First-principles data

Task: estimate the DD-r2SCAN result for a vacancy of Zr in monoclinic ZrO2 (P21/c) (net spin 0 μB at charge -2 and 1 μB at charge -3, in a metastable form at charge -2) (remark: one charge is never the lowest (negative U); a lower electronic state was found; one vibration describes it poorly; the carrier changes its orbital on the way; such barriers missed their lab check, and real ones can be far lower).
Answer: Marcus barrier height for electron trapping at the defect with charge -2 0.03 eV